Task: estimate the DFT (r2SCAN) result for the Y-Ni-Ga compound YNi<sub>2</sub>Ga (P6<sub>3</sub>/mmc) ((0001) biaxial strain, ε = -4.5%).
Answer: density of states within about 0.2 eV of the Fermi energy 0.608 states/eV per atom, ΔE vs. the undeformed cell 58.19 meV per atom and average in-plane stress (tensile positive) -12.44 GPa

Task: estimate the DFT (PBEsol) result for MgZr3N4 (I4/mmm).
Answer: density of states within about 0.2 eV of the Fermi energy 0.220 states/eV per atom